Within harmonic transition-state theory on RPBE//rev-vdW-DF2, the elementary step CCHCHCHCHC* + O* → CCHCHCCHC* + OH* on Ru(0001) is found to have a log10 of the forward rate constant in site⁻¹ s⁻¹ at 200 °C and unit coverages of 0.0, a log10 of the forward rate constant in site⁻¹ s⁻¹ at 300 °C and unit coverages of 2.4, a log10 of the forward rate constant in site⁻¹ s⁻¹ at 400 °C and unit coverages of 4.2 and a log10 of the reverse reaction rate per site in s⁻¹ at unit coverages and 300 °C of 5.4. Within harmonic transition-state theory on optB88-vdW//rev-vdW-DF2, the reaction Mo(N(CH3)2)4* → Mo(CH3NCH2)(N(CH3)2)3* + H* on Mo(110) precovered with 4.6 H per nm² (A = 1.75 nm²) (remark: the same calculation in rev-vdW-DF2 missed its lab check on clean surfaces' barriers; may be too fast, as any rise to the separated fragments isn't counted) is found to have a log10(k_f/s⁻¹) at 200 °C of 9.5, a log10(k_f/s⁻¹) at 300 °C of 10.1, a log10(k_f/s⁻¹) at 400 °C of 10.5 and a log10 of the reactive sticking coefficient at 300 °C, neglecting site blocking by the layer of 0.0. the reaction Rh(CH2CHCH2)3* → Rh(CH2CHCH2)2* + CH2CHCH2* on Rh(111) precovered with 5.1 O per nm² (1.57 nm² cell) was studied in harmonic transition-state theory on optB88-vdW//rev-vdW-DF2 (remark: the same calculation in rev-vdW-DF2 missed its lab check on clean surfaces' barriers; only an estimate, as no saddle converged; may be too fast, as any rise to the separated fragments isn't counted), where its log10(k_f/s⁻¹) at 200 °C equals 7.8, its log10(k_f/s⁻¹) at 300 °C equals 8.6 and its log10(k_f/s⁻¹) at 400 °C equals 9.2.